Computed values

At the AM05 level, Co1 Cu1 Pt1 (P3m1, #156) (remark: doubtful: it includes the strain energy of another functional's geometry) shows a formation energy from the elements of 0.0 eV atom⁻¹.
At the LDA level, Co3 Ni2 Pt2 (I4/mmm, #139) (remark: doubtful: it includes the strain energy of another functional's geometry) shows a formation energy from the elements of 0.0 eV atom⁻¹.
At the r²SCAN level, Cs2TeBr3Cl3 (Fmm2) (remark: doubtful: it includes the strain energy of another functional's geometry) shows a formation energy from the elements of -1.5 eV atom⁻¹.
According to PBE+D3(BJ), Cd2 O4 Pb1 (Fd-3m, #227) (remark: doubtful: it includes the strain energy of another functional's geometry) has a formation energy from the elements of -1.0 eV atom⁻¹.
According to r²SCAN, dicesium trisulfide (Cmc2_1, #36) has a formation energy from the elements of -1.0 eV atom⁻¹.
At the r²SCAN+D3(BJ) level, Hg2 K1 (Imma, #74) (remark: doubtful: it includes the strain energy of another functional's geometry) shows a formation energy from the elements of -0.3 eV atom⁻¹. When it is measured, the formation enthalpy is -20 kcal/mol (298 K).
At the PET-OMat-S (machine-learned potential) level, As1 In3 P2 (I-4m2, #119) shows a formation energy from the elements of -0.2 eV atom⁻¹.
According to GGA-PBEsol, a sheet of Mg3BrCl5 has a formation energy from the elements of -1.9 eV atom⁻¹.
At the TPSS level, Hf3ZrO8 (P1) (remark: doubtful: it includes the strain energy of another functional's geometry) shows a formation energy from the elements of -3.6 eV atom⁻¹.
At the MACE-MPA-0 (machine-learned potential) level, ordered Al0.5Ga1.5O3 (Cm, #8) shows a formation energy from the elements of -2.3 eV atom⁻¹.
At the LDA level, Mo1 S5 Se1 W2 (Cm, #8) (remark: doubtful: it includes the strain energy of another functional's geometry) shows a formation energy from the elements of -1.0 eV atom⁻¹.
At the LDA level, BaSr2Co3O6 (C2) shows a formation energy from the elements of -1.9 eV atom⁻¹.
At the LDA level, Ir1 Ni1 Si2 (Pmn2_1, #31) (remark: doubtful: it includes the strain energy of another functional's geometry) shows a formation energy from the elements of -0.7 eV atom⁻¹.
According to GGA-PBE, Ga2SbBi (I-42d) has a formation energy from the elements of -0.1 eV atom⁻¹.
At the r²SCAN level, C6 Si5 Sn1 (P3m1, #156) (remark: doubtful: it includes the strain energy of another functional's geometry) shows a formation energy from the elements of -0.1 eV atom⁻¹.
At the GGA-PBEsol level, As1 Na3 Se4 (P-42_1c, #114) shows a formation energy from the elements of -0.7 eV atom⁻¹.
According to PW91, TiPtSi (Pnma) (remark: doubtful: it includes the strain energy of another functional's geometry) has a formation energy from the elements of -1.0 eV atom⁻¹.
At the LDA level, Cu1 In2 Ir1 Sn2 (R-3m, #166) shows a formation energy from the elements of -0.1 eV atom⁻¹.
At the LDA level, ordered Si0.5Ge0.25Sn0.25 (P3m1, #156) (remark: doubtful: it includes the strain energy of another functional's geometry) shows a formation energy from the elements of 0.1 eV atom⁻¹.
At the r²SCAN level, HfZrTiGeO8 (P222) shows a formation energy from the elements of -3.2 eV atom⁻¹.
According to SevenNet-0 (machine-learned potential), ordered MgSi0.5Ge0.5O3 (Cm, #8) has a formation energy from the elements of -2.5 eV atom⁻¹.
According to PET-OMAD-S (machine-learned potential), orthorhombic MgSiN2 (Pna21) has a formation energy from the elements of -1.3 eV atom⁻¹.
At the LDA level, Cr2 N5 Ti3 (C2/m, #12) (remark: doubtful: it includes the strain energy of another functional's geometry) shows a formation energy from the elements of -1.8 eV atom⁻¹.
At the r²SCAN level, Mg1 O5 Ti1 Zr1 (Amm2, #38) shows a formation energy from the elements of -3.4 eV atom⁻¹.
At the AM05 level, CsRbKScH6 (F-43m) (remark: doubtful: it includes the strain energy of another functional's geometry) shows a formation energy from the elements of -0.2 eV atom⁻¹.
According to r²SCAN+SOC, Ru1 Ta2 W1 (P4/mmm, #123) (remark: doubtful: it includes the strain energy of another functional's geometry) has a formation energy from the elements of -0.3 eV atom⁻¹.
According to PBE+D3(BJ), In2SeS (R3m) has a formation energy from the elements of -0.5 eV atom⁻¹.
According to GGA-PBEsol, Al2 Ga1 In3 N6 (P31m, #157) has a formation energy from the elements of -0.5 eV atom⁻¹.
At the PET-MAD-S 1.6 (machine-learned potential) level, an ultrathin sheet of Mo1 Se4 Ta1 (Cm, #8) (number of layers: 1) (remark: doubtful: it includes the strain energy of another functional's geometry) shows a formation energy from the elements of -0.8 eV atom⁻¹.
At the RPBE level, Co1 Ni1 Ru1 (Imm2, #44) (remark: doubtful: it includes the strain energy of another functional's geometry) shows a formation energy from the elements of 0.2 eV atom⁻¹.
At the GGA-PBE level, C4 Si3 Ta1 (P3m1, #156) (remark: doubtful: it includes the strain energy of another functional's geometry) shows a formation energy from the elements of -0.1 eV atom⁻¹.
At the SevenNet-0 (machine-learned potential) level, tantalum pentoxide (Pmmn, #59) shows a formation energy from the elements of -2.9 eV atom⁻¹. When Ta2O5 (phase not stated) is measured, the formation enthalpy is -2100 kJ/mol (298 K).